When RuRh2Co in R-3m is calculated with r2SCAN, the lowest q = 0 optical phonon frequency ν_opt (minus sign if imaginary) is 74.57 cm-1.

When Hf5MnRh4 in P4/mmm is calculated with PBEsol, the lowest q = 0 optical phonon frequency ν_opt (minus sign if imaginary) is 38.01 cm-1.

When CaZrP2 in R3m is calculated with PET-OMAD-S (machine-learned potential), the lowest q = 0 optical phonon frequency ν_opt (minus sign if imaginary) is 130.4 cm-1.

We ran SevenNet-0 (machine-learned potential) on Al3Co2RhHf3 in P-62m, hexagonal and found that its lowest q = 0 optical phonon frequency ν_opt (minus sign if imaginary) is 60.22 cm-1.

We ran r2SCAN on Co3Zr2Hf in P-3m1, trigonal (remark: doubtful) and found that its lowest q = 0 optical phonon frequency ν_opt (minus sign if imaginary) is 79.96 cm-1.

When MgHf4Zn5 in P4/mmm is calculated with PBEsol, the lowest q = 0 optical phonon frequency ν_opt (minus sign if imaginary) is 48.04 cm-1.

When Al6Cu3Ir in P3m1, trigonal is calculated with PBEsol, the lowest q = 0 optical phonon frequency ν_opt (minus sign if imaginary) is 80.01 cm-1.

We ran PET-OMat-S (machine-learned potential) on Bi2BaLi4 in R-3m, rhombohedral and found that its lowest q = 0 optical phonon frequency ν_opt (minus sign if imaginary) is 45.15 cm-1.

We ran PBEsol on Ta3W4Mo2 in P-3m1 and found that its lowest q = 0 optical phonon frequency ν_opt (minus sign if imaginary) is 106.0 cm-1.

When Al3Cu7 in C2/m, monoclinic is calculated with EAM (force field), the lowest q = 0 optical phonon frequency ν_opt (minus sign if imaginary) is 91.39 cm-1.

When CsTlTe in P3m1 is calculated with PET-MAD-S 1.6 (machine-learned potential), the lowest q = 0 optical phonon frequency ν_opt (minus sign if imaginary) is 56.32 cm-1.

When Zn4Rh2Mg3 in C2/m, monoclinic is calculated with PET-OMat-S (machine-learned potential), the lowest q = 0 optical phonon frequency ν_opt (minus sign if imaginary) is 85.33 cm-1.

We ran PET-OMat-S (machine-learned potential) on Pd3PtTe8 in P-3m1, trigonal and found that its lowest q = 0 optical phonon frequency ν_opt (minus sign if imaginary) is 23.38 cm-1.

We ran EAM (force field) on TaCoNi2 in I-4m2 and found that its lowest q = 0 optical phonon frequency ν_opt (minus sign if imaginary) is 163.7 cm-1.

We ran PBEsol on Al4Ni2Co3Ru3 in P2/m, monoclinic and found that its lowest q = 0 optical phonon frequency ν_opt (minus sign if imaginary) is 86.71 cm-1.

We ran PBEsol on B5As3Sb2 in C2, monoclinic and found that its lowest q = 0 optical phonon frequency ν_opt (minus sign if imaginary) is 156.9 cm-1.